Simulation summary

With PBEsol, we obtain for B substituting for C (site 1 of 2) in Mo2C (P-31m) (1 in 9) a ΔE_sub of 0.21 eV. With r2SCAN+D4, we obtain for iodine at the selenium position (ISe) (next to 4 Mg) in ordered Mg0.4Hg0.2Zn0.4Se (I-4m2, #119) (1 of 25 replaced) (remark: doubtful: it includes the strain energy of another functional's geometry) a ΔE_sub of 1.73 eV. Calculations on tellurium at the phosphorus position (TeP) (site 5 of 5) in AlAsGa5P5 (P1, #1) (1 of 10 replaced) with PBEsol (remark: doubtful: it relaxed to a cell whose proportions differ from the given one's by over 8%) yield a ΔE_sub of 1.27 eV. With r²SCAN, we obtain for nickel at the platinum position (NiPt) in L12 InPt3 (Pm-3m, #221) (1 of 24 replaced) a ΔE_sub of 0.44 eV. With PBEsol, we obtain for As substituting for Sn (site 3 of 3) in AuCu7Sn8 (P2/m) (1 in 16) a ΔE_sub of 0.37 eV. With PET-OMat-S (machine-learned potential), we obtain for selenium at the arsenic position (SeAs) (4-fold site) in AsBa3P (Cmmm, #65) (1 of 6 replaced) a ΔE_sub of -1.30 eV. With r2SCAN+D3(BJ), we obtain for hydrogen at the nitrogen position (HN) in pyrite-type palladium pernitride (1 of 32 replaced) (remark: doubtful) a ΔE_sub of 0.80 eV. With r²SCAN, we obtain for arsenic at the nitrogen position (AsN) (next to 4 Hf) in CuHf2LaN4 (Cmcm, #63) (1 of 16 replaced) (remark: doubtful: two programs disagree under PBEsol) a ΔE_sub of 2.67 eV. Calculations on antimony at the tellurium position (SbTe) (site 3 of 4) in Mo3Te8Ti (Pmm2, #25) (1 of 16 replaced) with r²SCAN (remark: doubtful: it includes the strain energy of another functional's geometry) yield a ΔE_sub of 1.28 eV. Calculations on indium at the gallium position (InGa) in B2 CoGa (Pm-3m, #221) (1 of 16 replaced) with r²SCAN yield a ΔE_sub of 1.31 eV. With PBEsol, we obtain for cadmium at the silver position (CdAg) in Ag2Pd9Sc (P4/mmm, #123) (1 of 8 replaced) a ΔE_sub of -0.94 eV. Calculations on tantalum at the tungsten position (TaW) in triclinic copper(II) tungstate (1 of 4 replaced) with HSE06 (remark: not the ground state; doubtful: it includes the strain energy of another functional's geometry) yield a ΔE_sub of -0.35 eV. Calculations on cadmium at the aluminum position (CdAl) in Al2Sc9Zr (P4/mmm, #123) (1 of 4 replaced) with MACE-MPA-0 (machine-learned potential) yield a ΔE_sub of 0.45 eV. With HSE06, we obtain for Si substituting for Pb in beta-PbO (Pbcm) (1 in 16) (remark: doubtful: it includes the strain energy of another functional's geometry) a ΔE_sub of -1.35 eV. With PBEsol, we obtain for arsenic at the selenium position (AsSe) (site 2 of 2) in ordered PbS0.25Se0.75 (P4/mmm, #123) (1 of 12 replaced) a ΔE_sub of 1.54 eV. Calculations on K substituting for Ce in CeNi2Al3 (P6/mmm) (1 in 6) with r2SCAN+rVV10+SOC (remark: doubtful: it includes the strain energy of another functional's geometry) yield a ΔE_sub of 3.80 eV. With r2SCAN+D3(BJ)-ATM, we obtain for vanadium at the tin position in copper barium tin selenide (Ama2, #40) (1 of 4 replaced) (remark: doubtful: it includes the strain energy of another functional's geometry) a ΔE_sub of -0.63 eV. With HSE06, we obtain for zinc at the indium position (ZnIn) in InK2O4Tl (P2/m, #10) (1 of 4 replaced) a ΔE_sub of 3.18 eV. Calculations on Te substituting for I in ZrIBr2 (Amm2) (1 in 8) with rVV10 yield a ΔE_sub of 0.58 eV. Calculations on mercury at the aluminum position (HgAl) (site 5 of 5) in Al9Ni2 (P21/c, #14) (1 of 36 replaced) with r²SCAN yield a ΔE_sub of 0.91 eV. Calculations on silver at the mercury position (AgHg) (next to 4 Te) in ordered HgS0.25Te0.75 (P-4m2, #115) (1 of 16 replaced) with TM (remark: doubtful: it includes the strain energy of another functional's geometry) yield a ΔE_sub of 0.50 eV. With PBEsol, we obtain for silver at the copper position (AgCu) in Cu2GeMgTe4 (I-42m, #121) (1 of 10 replaced) a ΔE_sub of 0.08 eV. Calculations on zinc at the niobium position (ZnNb) (site 3 of 3) in BaNb7O9 (P4/mmm, #123) (1 of 14 replaced) with r²SCAN yield a ΔE_sub of 2.62 eV. Calculations on Sb substituting for P in AgCu2PS4 (Pmn21) (1 in 4) with PBEsol yield a ΔE_sub of 0.92 eV.